Computed values

| Compound | Case | Theory | Remark | Barrier to permeation (highest point of the easiest path through the glass, relative to the free gas) [eV] | Barrier to diffusion (highest point of the easiest path through the glass, relative to the lowest site) [eV] |
|---|---|---|---|---|---|
| glassy SiO2 | one CO2 molecule, diffusion bottleneck of a single cell, in an Si7O7 ring, centered 2.06 Å from the closest atom of the guest-free glass, closest contact d(C–O) = 2.55 Å | PBE0-D3(BJ) on r²SCAN+rVV10 geometries | not checked against measurements; a learned potential made the glass | 0.74 | 1.13 |